Computed values

HCO(ads) → CH(ads) + O(ads) on Al/Cu-terminated θ-CuAl<sub>2</sub>(101) was studied in harmonic transition-state theory on optB88-vdW//rev-vdW-DF2 (remark: the same calculation in rev-vdW-DF2 missed its lab check on barriers; the surface itself rearranges), where its log10 of the forward rate constant in s⁻¹ (200 °C) equals 12.8, its log10 of the forward rate constant in s⁻¹ (300 °C) equals 12.9 and its log10 of the forward rate constant in s⁻¹ (400 °C) equals 13.0.
Within r2SCAN-D4//ωB97X-D3(BJ), dissociative electron attachment to gas-phase Mn(SiH3)(CO)5 producing Mn(CO)5⁻ and SiH3 (remark: not checked against measurements; the double hybrid and the other functionals disagree) is found to have a thermochemical threshold energy at 0 K of -0.28 eV.
Within a mean-field microkinetic model on rev-vdW-DF2 (worse than guessing on published processes), the thermal ALD process for CoAl with CoH(PF<sub>3</sub>)<sub>4</sub> as the first precursor and Al(C<sub>2</sub>H<sub>5</sub>)<sub>3</sub> as the second reactant on Al- and Co-co-terminated CoAl(110) (doses: 10 Pa for 2 s then 100 Pa for 10 s, with 5 s purges) (remark: this model missed its lab check; growth from the precursor alone may be false; the cycles deposit an excess of the co-reactant's metal, with solid C favoured; the co-reactant alone keeps depositing its own metal) is found to have a net Al growth per cycle (400 °C) of 61 atoms/nm².
An O atom (bonded to 1 In and 3 Zn at 2.04 to 2.14 Å) in amorphous indium zinc oxide with an atomic In:Zn ratio of 1:1 (quenched structure 6, no defects) was studied in DFT-r2SCAN (remark: such values missed their lab check; a learned potential made the glass), where its quadrupole coupling C_Q of ¹⁷O equals -2.53 MHz and its field-gradient asymmetry η equals 0.75.
The etch step (*Ge)2GeCl2 + HCl(g) → (*Ge)GeCl3 + *GeH (HCl breaking the Ge-Ge back bond; once the site has reacted with 1 HCl) on Si<sub>0.5</sub>Ge<sub>0.5</sub>(100)-2×1 with one Cl saturating the dangling bond of each dimer atom (initial d(Ge–Cl) = 2.17 and 2.18 Å, d(Ge–Ge) = 2.45 and 2.46 Å at the reacting Ge, 2.46 Å bond cleaved, 1.22 nm² supercell) was studied in RPBE//r2SCAN+rVV10 (remark: not checked against measurements; includes the strain of a crowded layer; one random arrangement of the alloy), where its adsorption energy before reaction (negative if bound) equals 0.06 eV and its reaction energy (from the separated reactants to the product) equals 0.44 eV.
thermal ALD of Mo2N on Mo/N-terminated β-Mo2N(001) from MoH2Cp2, then H2, then NH3 (doses: 10 Pa for 2 s then 100 Pa for 10 s then 100 Pa for 10 s, with 5 s purges) was studied in a mean-field microkinetic model on RPBE//rev-vdW-DF2 (worse than guessing on published processes) (remark: this model missed its lab check; the model lacks some of a nitride's states, so a lack of growth may be false; the precursor already loosens a ligand as it lands; the model has no sink for the precursor's carbon, so any that stays limits growth; saturation is unsure, as dense layers rebuild the surface; no growth of Mo2N, with solid Mo2C favoured; that may be false, as this functional puts deposition too far uphill), where its net Mo growth per cycle (100 °C) equals 0.00 atoms/nm² and its net N growth per cycle (100 °C) equals 0.00 atoms/nm².
AlP (F-43m) with Si on 6.25% of the Al sites (1.5×10²¹ cm⁻³) (periodic array of neutral dopants, at the undoped r2SCAN lattice, no spin-orbit coupling) was studied in LAK on r2SCAN geometries (remark: not checked against measurements), where its Fermi level above the conduction band edge equals 0.417 eV.
the gas-phase reaction Cr(OAc)3 → Cr(OAc)2 + OAc was studied in CCSD(T)//PBE0-D3(BJ) (remark: not checked against measurements; the program warned about an electronic state), where its bond dissociation enthalpy at 298 K equals 362.4 kJ/mol.
the gas-phase dissociative ionization e⁻ + Pt(CO)3(NMe3) → Pt(CO)3 + NMe3⁺ + 2 e⁻ was studied in B2GP-PLYP-D3(BJ)//ωB97X-D3(BJ) (remark: not checked against measurements), where its thermochemical threshold energy at 0 K equals 8.26 eV.
Mg on Si's site next to S on O's site in α-quartz SiO2 (P3221) (charge -1, spin 1/2, about C1 symmetry) was studied in PBEsol on HSE06 geometries, where its net spin on all the Mg atoms equals 0.00 electrons, its net spin on all the O atoms equals 0.29 electrons, its net spin on all the S atoms equals 0.69 electrons and its net spin on all the Si atoms equals 0.03 electrons.
Within HSE06 on r2SCAN geometries, a Zn atom (bonded to 4 O; 3.78 Å from the defect) at an O vacancy (charge +2; the missing O was bonded to 2 Ga and 1 Zn; nearest metals Zn at 2.8 Å, Ga at 2.9 Å, Ga at 3.0 Å, Zn at 3.0 Å and Ga at 3.3 Å) in amorphous gallium zinc oxide with an atomic Ga:Zn ratio of 1:2 (remark: such values missed their lab check; a learned potential made the glass; includes a lasting rearrangement of the glass) is found to have a quadrupole coupling C_Q of ⁶⁷Zn of 27.1 MHz.
Within r2SCAN+rVV10 with PBEsol's Born charges and ε∞, perovskite BaTiO3 with 1 Na for Ba and 1 F for O in 8 formula units (lowest arrangement found, stress-free, space group P1, pseudocubic axes a ≤ b ≤ c, single domain at 0 K and fixed strain) (remark: this method missed its lab check; a very soft mode makes the permittivity uncertain along one axis; functionals disagree over twofold along one direction; functionals give different space groups; the cell is polar, so this may be a frozen ferroelectric's response; its force constants are noisier than usual) is found to have a mean static permittivity of 166, a static permittivity along a of 428, a static permittivity along b of 41.4 and a static permittivity along c of 29.7.